Computed values

formula & symmetry & system & theory & remark & result \\
\hline
Nb2Te & P4/nmm & - & r2SCAN+rVV10 & - & layer thickness between outermost nuclei 7.57 Å; layer strain when freed 0.0 %; layer spacing in the crystal 10.70 Å; shortest contact between layers 4.00 Å \\
Fe2Rh4ZnGa & P4/mmm & (100) facet, outermost layer FeRh2Ga, subsurface FeRh2Zn & DFT-r2SCAN & - & work function 4.65 eV \\
bismuthinite (bismuth sulfide) & - & Bi-site Pb (Pb_Bi), Wyckoff 4c, x = 0.01, y = 0.25, z = 0.17, in the chemical potential limit that most favors the defect & r2SCAN+rVV10 with HSE06 band edges & further charges may be stable & formation energy with Fermi level in mid gap 0.29 eV \\
Sr3GeO & Pnma & self-trapped electron polaron & r2SCAN+rVV10 & no self-trapped carrier was found & trapping energy 0.00 eV \\